Simulation summary

crystal & space group & theory & result \\
\hline
orthorhombic SnEu$_2$S$_4$ & #55 & r²SCAN+rVV10 & nearest neighbours (Sn–S) 2.54 Å; nearest neighbours (Eu–S) 2.87 Å \\
orthorhombic Ga$_5$Ir$_2$Ca & #71 & r²SCAN & nearest neighbours (Ir–Ga) 2.40 Å; nearest neighbours (Ca–Ga) 3.27 Å \\